Relaxed structures from a DFT study of these cases:
- the reaction C2H5O* → C2H5* + O* at a full inhibitor layer of ethanol (bound by EtOH → C2H5O* + ½ H2; 6.7 per nm²) on bare TiN(100)
- the reaction C2H5O* → C2H4 + O* + H* at a full inhibitor layer of ethanol (bound by EtOH → C2H5O* + ½ H2; 6.7 per nm²) on bare TiN(100)
- the reaction C2H5O* → C2H4O + H* at a full inhibitor layer of ethanol (bound by EtOH → C2H5O* + ½ H2; 6.7 per nm²) on bare TiN(100)

They can include metastable forms and reference structures, such as a clean host or a free molecule. Learned potentials proposed many of the starting structures, and made any amorphous part.

A slab (C24H60N80O12Ti80), relaxed in r2SCAN+rVV10 with the first 80 atoms held:
256
Lattice="13.3585 0 0 0 13.3585 0 0 0 27.5" pbc="T T F"
N 0 0 6
N 6.679 0 6
Ti 4.676 0.668 6
Ti 11.355 0.668 6
N 2.672 1.336 6
N 9.351 1.336 6
Ti 0.668 2.004 6
Ti 7.347 2.004 6
N 5.343 2.672 6
N 12.023 2.672 6
Ti 3.34 3.34 6
Ti 10.019 3.34 6
N 1.336 4.008 6
N 8.015 4.008 6
Ti 6.011 4.676 6
Ti 12.691 4.676 6
N 4.008 5.343 6
N 10.687 5.343 6
Ti 2.004 6.011 6
Ti 8.683 6.011 6
N 0 6.679 6
N 6.679 6.679 6
Ti 4.676 7.347 6
Ti 11.355 7.347 6
N 2.672 8.015 6
N 9.351 8.015 6
Ti 0.668 8.683 6
Ti 7.347 8.683 6
N 5.343 9.351 6
N 12.023 9.351 6
Ti 3.34 10.019 6
Ti 10.019 10.019 6
N 1.336 10.687 6
N 8.015 10.687 6
Ti 6.011 11.355 6
Ti 12.691 11.355 6
N 4.008 12.023 6
N 10.687 12.023 6
Ti 2.004 12.691 6
Ti 8.683 12.691 6
Ti 0 0 8.112
Ti 6.679 0 8.112
N 4.676 0.668 8.112
N 11.355 0.668 8.112
Ti 2.672 1.336 8.112
Ti 9.351 1.336 8.112
N 0.668 2.004 8.112
N 7.347 2.004 8.112
Ti 5.343 2.672 8.112
Ti 12.023 2.672 8.112
N 3.34 3.34 8.112
N 10.019 3.34 8.112
Ti 1.336 4.008 8.112
Ti 8.015 4.008 8.112
N 6.011 4.676 8.112
N 12.691 4.676 8.112
Ti 4.008 5.343 8.112
Ti 10.687 5.343 8.112
N 2.004 6.011 8.112
N 8.683 6.011 8.112
Ti 0 6.679 8.112
Ti 6.679 6.679 8.112
N 4.676 7.347 8.112
N 11.355 7.347 8.112
Ti 2.672 8.015 8.112
Ti 9.351 8.015 8.112
N 0.668 8.683 8.112
N 7.347 8.683 8.112
Ti 5.343 9.351 8.112
Ti 12.023 9.351 8.112
N 3.34 10.019 8.112
N 10.019 10.019 8.112
Ti 1.336 10.687 8.112
Ti 8.015 10.687 8.112
N 6.011 11.355 8.112
N 12.691 11.355 8.112
Ti 4.008 12.023 8.112
Ti 10.687 12.023 8.112
N 2.004 12.691 8.112
N 8.683 12.691 8.112
Ti 4.67 0.64 10.22
Ti 11.349 0.681 10.217
N 9.347 1.334 10.242
Ti 0.667 2.007 10.214
Ti 7.348 2.004 10.229
N 5.345 2.672 10.244
Ti 3.341 3.331 10.224
Ti 10.026 3.367 10.22
N 1.333 4.02 10.236
Ti 12.653 4.647 10.213
Ti 6.017 4.711 10.224
Ti 2.046 6.035 10.217
Ti 8.676 5.975 10.223
N 0.005 6.668 10.235
Ti 4.67 7.317 10.222
Ti 11.352 7.36 10.223
N 9.35 8.013 10.245
Ti 0.668 8.682 10.215
Ti 7.35 8.686 10.228
N 5.346 9.351 10.243
Ti 3.343 10.009 10.219
Ti 10.026 10.045 10.222
N 1.332 10.698 10.232
Ti 12.651 11.325 10.211
Ti 6.02 11.39 10.222
Ti 8.673 12.649 10.225
Ti 2.042 12.716 10.209
N 0.002 13.347 10.231
N 6.682 0.005 10.264
N 2.674 1.342 10.257
N 12.019 2.667 10.256
N 8.011 4.001 10.264
N 4.011 5.336 10.269
N 10.684 5.352 10.265
N 6.684 6.686 10.263
N 2.675 8.019 10.255
N 12.02 9.345 10.258
N 8.013 10.68 10.268
N 4.011 12.015 10.263
N 10.682 12.03 10.266
Ti 13.354 0.014 12.198
Ti 9.354 1.341 12.211
Ti 5.34 2.665 12.211
Ti 1.333 3.992 12.211
Ti 0 6.698 12.203
Ti 9.359 8.021 12.217
Ti 5.341 9.351 12.21
Ti 1.339 10.671 12.202
N 4.667 0.681 12.315
N 11.362 0.678 12.285
N 0.662 2.003 12.289
N 7.346 2 12.305
N 3.333 3.324 12.32
N 10.023 3.325 12.309
N 6.015 4.666 12.314
N 12.704 4.676 12.306
N 1.991 6.008 12.328
N 8.682 6.021 12.305
N 4.677 7.363 12.305
N 11.365 7.361 12.315
N 0.67 8.683 12.294
N 7.35 8.686 12.299
N 3.335 10.008 12.307
N 10.028 10.007 12.326
N 6.007 11.343 12.302
N 12.705 11.36 12.309
N 1.983 12.686 12.3
N 8.678 12.698 12.306
Ti 10.706 5.333 12.533
Ti 3.988 12.029 12.534
Ti 10.7 12.019 12.53
Ti 2.661 1.34 12.554
Ti 12.029 2.665 12.588
Ti 8.005 4.004 12.573
Ti 3.996 5.344 12.568
Ti 6.699 6.682 12.566
Ti 2.673 8.024 12.563
Ti 12.032 9.351 12.576
Ti 8.006 10.675 12.615
Ti 6.689 13.353 12.569
O 10.696 12.267 14.35
O 6.629 0.116 14.383
O 2.463 1.255 14.373
O 12.077 2.648 14.386
O 8.035 3.906 14.373
O 4.047 5.246 14.368
O 10.717 5.5 14.355
O 6.689 6.846 14.38
O 2.563 7.998 14.384
O 12.239 9.444 14.396
O 7.969 10.65 14.391
O 3.945 11.879 14.35
H 10.47 0.928 14.626
H 10.394 7.485 14.745
H 0.548 0.739 14.899
H 13.339 4.931 14.932
H 6.296 8.79 14.869
H 0.825 9.924 14.855
H 4.199 9.91 14.852
H 1.15 3.574 15.04
H 5.671 4.191 15.025
H 1.909 6.179 15.029
H 12.994 11.255 14.969
H 1.773 12.803 15.012
H 6.107 1.965 15.097
H 9.07 13.279 15.072
C 10.168 13.333 15.093
C 1.595 0.514 15.186
H 4.839 0.72 15.166
C 10.19 6.494 15.192
H 0.748 7.519 15.206
H 4.98 7.636 15.174
C 6.068 7.773 15.231
C 13.151 10.185 15.166
C 4.427 10.915 15.244
C 5.912 0.897 15.304
H 8.444 2.149 15.326
H 9.736 3.365 15.343
H 9.1 6.367 15.256
C 1.813 7.237 15.294
H 5.517 11.022 15.31
C 8.652 3.225 15.428
C 4.769 4.672 15.425
C 0.292 4.066 15.517
H 3.539 2.9 15.578
C 12.485 3.109 15.639
H 10.237 10.302 15.692
C 8.133 10.702 15.775
H 9.233 8.868 15.903
H 11.642 3.619 16.12
H 5.117 5.477 16.078
H 8.214 11.751 16.08
C 3.916 3.702 16.214
C 9.352 9.912 16.192
H 12.749 2.245 16.263
H 7.231 10.299 16.255
H 0.619 4.414 16.501
H 11.917 6.574 16.475
H 2.703 10.947 16.533
C 10.686 13.323 16.518
H 11.779 13.354 16.52
C 10.836 6.448 16.564
C 12.992 9.909 16.649
C 3.787 11.059 16.61
C 6.329 0.567 16.725
C 1.803 0.837 16.653
H 3.065 4.221 16.662
C 2.299 7.452 16.713
C 6.553 7.641 16.664
H 7.625 7.823 16.735
C 8.145 3.726 16.767
H 3.334 7.116 16.81
H 2.837 0.633 16.935
H 7.39 0.777 16.884
H 1.596 1.888 16.862
H 7.078 3.524 16.881
H 8.298 4.803 16.851
H 13.092 8.844 16.862
H 6.157 12.868 16.932
H 4.504 3.259 17.022
H 2.25 8.507 16.987
H 12.014 10.24 16.997
H 4.002 12.038 17.041
H 10.368 12.423 17.047
H 10.317 0.838 17.062
H 10.636 5.494 17.055
H 6.357 6.642 17.058
H 10.45 7.249 17.198
H 0.399 10.448 17.214
H 1.147 0.22 17.273
H 6.038 8.365 17.301
H 9.486 9.956 17.277
H 4.163 10.29 17.289
H 5.751 1.157 17.44
H 1.685 6.883 17.416
H 8.676 3.231 17.584
